Simulation summary

When Y3Ag3TiS8 (No. 166) is calculated with r2SCAN meta-GGA, the strongest infrared line is 147 cm-1, the strongest infrared line's intensity is 4414 km/mol, the total infrared intensity is 9024 km/mol and the highest polar longitudinal frequency is 320 cm-1. When Sr4Sb6O19 (I23) is calculated with r2SCAN meta-GGA, the strongest infrared line is 662 cm-1, the strongest infrared line's intensity is 4520 km/mol, the total infrared intensity is 19200 km/mol and the highest polar longitudinal frequency is 777 cm-1. When AgMn(PO4)2 (No. 12) is calculated with r²SCAN+U and HSE06, the strongest infrared line is 867 cm-1, the strongest infrared line's intensity is 4230 km/mol, the total infrared intensity is 15171 km/mol and the highest polar longitudinal frequency is 1159 cm-1. We ran r²SCAN+rVV10 and r²SCAN on Rb2As3 (No. 69) and found that its strongest infrared line is 81 cm-1, its strongest infrared line's intensity is 60.8 km/mol, its total infrared intensity is 236 km/mol and its highest polar longitudinal frequency is 277 cm-1. We ran r2SCAN meta-GGA on Pd2OCl2 (palladium(II) oxychloride) (No. 141) and found that its strongest infrared line is 601 cm-1, its strongest infrared line's intensity is 210 km/mol, its total infrared intensity is 562 km/mol and its highest polar longitudinal frequency is 647 cm-1. When InRhO3 (Pnma) is calculated with r2SCAN meta-GGA, the strongest infrared line is 599 cm-1, the strongest infrared line's intensity is 504 km/mol, the total infrared intensity is 2668 km/mol and the highest polar longitudinal frequency is 691 cm-1. We ran r2SCAN meta-GGA on AgGaAl4S8 (No. 111) and found that its strongest infrared line is 469 cm-1, its strongest infrared line's intensity is 1384 km/mol, its total infrared intensity is 5560 km/mol and its highest polar longitudinal frequency is 515 cm-1. When GeO2 (germania) (No. 33) is calculated with r2SCAN meta-GGA, the strongest infrared line is 839 cm-1, the strongest infrared line's intensity is 420 km/mol, the total infrared intensity is 1751 km/mol and the highest polar longitudinal frequency is 965 cm-1.